{"compound": "InIr", "space_group": "C2/m, monoclinic", "system": "(010) facet, t_film = 4.4 Å", "method": "PBEsol", "electron work function [eV]": 4.65}
{"compound": "Ag4CuSc", "space_group": "R3m, rhombohedral", "method": "PBEsol", "volume per atom [Å^3/atom]": 16.9}
{"compound": "AcHgO6I", "space_group": "P312", "system": "neutral I interstitial, 27-atom cell, from the pure elements", "method": "HSE06", "remark": "doubtful: it includes the strain energy of another functional's geometry", "defect formation energy [eV]": 3.87}
{"compound": "CaNPt", "space_group": "P4_2/mmc, tetragonal", "system": "neutral N_i center, supercell of 24 atoms", "method": "OFR2", "density of electronic states g(E) within roughly 0.4 eV on either side of the Fermi level [states/eV per atom]": 0.331}
{"compound": "Ba2CdO6Po", "space_group": "Fm-3m, cubic", "system": "N_O center, sublattice concentration 1/24", "method": "PBEsol+D3(BJ)", "net μ_spin per cell [Bohr magnetons]": 1.076, "largest local magnetic moment (spin contribution) [Bohr magnetons]": 0.893}
{"compound": "tavorite LiFeSO4F", "space_group": "P-1", "system": "Te substituting for S, 1 in 4", "method": "SOGGA", "remark": "doubtful: it includes the strain energy of another functional's geometry", "substitution energy [eV]": 1.66}
{"compound": "Y3Ag2Al", "space_group": "P4/mmm", "system": "(110) surface, 7.5 Å film", "method": "SOGGA", "remark": "doubtful: it includes the strain energy of another functional's geometry", "surface energy γ [J/m^2]": 1.26}
{"compound": "dinickel silicide", "space_group": "P-62m, hexagonal", "system": "(10-10) facet, t_film = 22.1 Å", "method": "r²SCAN", "mean NN distance [Å]": 2.316, "vertical distance between the film's topmost and bottommost nuclei [Å]": 20.54, "minimum nearest-neighbour distance [Å]": 2.271}
{"compound": "MoNbSe4", "space_group": "C2/m, monoclinic", "system": "2D sheet, thickness 1 layer", "method": "PET-OMat-S (machine-learned potential)", "remark": "doubtful: it includes the strain energy of another functional's geometry", "formation energy per atom [eV atom⁻¹]": -0.76}
{"compound": "Al2HfTa2", "system": "(100)-cut slab, approximately 11 Å thick, indexed in the ordered unit cell, with Mg on the outermost Al sites", "method": "mBEEF", "calculated band gap [eV]": 0.00}
{"compound": "C5Si2Ti2W", "space_group": "R3m, rhombohedral", "method": "PET-OMat-S (machine-learned potential)", "formation energy per atom [eV atom⁻¹]": 0.04}
{"compound": "C2MgSSc4", "space_group": "P-6m2, hexagonal", "method": "LDA", "calculated band gap [eV]": 0.00}
{"compound": "AlGaGe2Mn2", "space_group": "Imma, orthorhombic", "method": "PET-OMat-S (machine-learned potential)", "formation energy per atom [eV atom⁻¹]": -0.18}
{"compound": "Ga3InSSe3", "space_group": "Pm, monoclinic", "system": "2D sheet, N = 2 layers", "method": "r2SCAN+D3(BJ)", "remark": "doubtful", "E_vac − E_CBM [eV]": 4.06}
{"compound": "Ni7V", "space_group": "Fm-3m, cubic", "system": "neutral v_Ni center (next to 12 Ni), Ni-rich environment, 32 atoms per supercell", "method": "MACE-MPA-0 (machine-learned potential)", "defect formation energy [eV]": 1.56}
{"compound": "AgScYZn", "space_group": "F-43m, cubic", "system": "(110) facet, t_film = 9.8 Å", "method": "r²SCAN", "density of electronic states g(E) within roughly 0.2 eV on either side of the Fermi level [states/eV per atom]": 0.706}
{"compound": "F6InZn", "space_group": "R-3, rhombohedral", "system": "(11-20) facet, t_film = 13.2 Å", "method": "r²SCAN", "surface energy γ [J/m^2]": 0.60}
{"compound": "ordered YTe0.5Se0.5", "space_group": "P6_3/mmc, hexagonal", "system": "P_Se center, sublattice concentration 1/8", "method": "r2SCAN+D3(BJ)-ATM+SOC", "density of electronic states g(E) within roughly 0.4 eV on either side of the Fermi level [states/eV per atom]": 0.339}
{"compound": "PtPd2Al", "space_group": "Fmmm", "system": "Sn substituting for Al, 1 in 8", "method": "r2SCAN+rVV10", "remark": "doubtful: it includes the strain energy of another functional's geometry", "substitution energy [eV]": 0.92}
{"compound": "Fe2Pt9Au", "space_group": "P4/mmm", "method": "PBEsol+DMFT", "max. long-lived d moment (PM state) [Bohr magnetons]": 2.932, "largest instantaneous d-shell magnetic moment [Bohr magnetons]": 3.068}
{"compound": "Co3NiSi8", "space_group": "P4/mmm, tetragonal", "system": "Al_Co center (site 1 of 2), sublattice concentration 1/12", "method": "HSE06", "substitution energy [eV]": 2.60}
{"compound": "Rb2Bi2O5", "space_group": "P1", "method": "AM05", "remark": "doubtful: a reported test of magnetic order or of stability may not show what is said of it", "volume per atom [Å^3/atom]": 21.6}
{"compound": "Fe13Ge3", "space_group": "Pm-3m, cubic", "method": "PBEsol+DMFT", "max. long-lived d moment (PM state) [Bohr magnetons]": 2.307, "largest instantaneous d-shell magnetic moment [Bohr magnetons]": 2.570}
{"compound": "OS2Y2", "space_group": "P2_1/c, monoclinic", "system": "Se_S center (5-fold site), sublattice concentration 1/16", "method": "HSE06", "calculated maximum gap around the Fermi energy [eV]": 3.537, "calculated energy of the lowest unoccupied state relative to the highest occupied state [eV]": 3.537}
{"compound": "AlAs2GaInSb", "space_group": "P1, triclinic", "method": "HSE06", "calculated band gap [eV]": 1.11}
{"compound": "GaIr2Ti", "space_group": "P4/mmm, tetragonal", "method": "v2-sregTM", "density of electronic states g(E) within roughly 0.4 eV on either side of the Fermi level [states/eV per atom]": 0.502}
{"compound": "IrLi2Na2O4", "space_group": "C2/m, monoclinic", "system": "(001) facet, t_film = 12.0 Å", "method": "r²SCAN", "largest local magnetic moment (spin contribution) [Bohr magnetons]": 0.537}
{"compound": "CO5Ti4", "space_group": "C2/m, monoclinic", "system": "(100) facet, t_film = 6.1 Å", "method": "r²SCAN", "surface energy γ [J/m^2]": 0.83}
{"compound": "RuW3", "space_group": "Pm-3n, cubic", "system": "Nb_W center, sublattice concentration 1/24", "method": "r²SCAN", "a [Å]": 4.986, "average distance from the dopant site to its 14 nearest neighbors [Å]": 2.908, "change in average atomic volume [%]": 0.348}
{"compound": "Cr2GaSe8V2", "space_group": "Imm2, orthorhombic", "system": "(110) facet, t_film = 10.1 Å", "method": "HSEsol", "largest local magnetic moment (spin contribution) [Bohr magnetons]": 3.099}
{"compound": "ordered Ga0.2Al0.8N", "space_group": "Immm, orthorhombic", "method": "HSE06", "calculated smallest direct gap [eV]": 4.914}
{"compound": "manganese diantimonide", "space_group": "Pa-3, cubic", "system": "(111) facet, t_film = 11.2 Å", "method": "vdW-DF-cx", "net spin moment [μB/atom]": 0.98}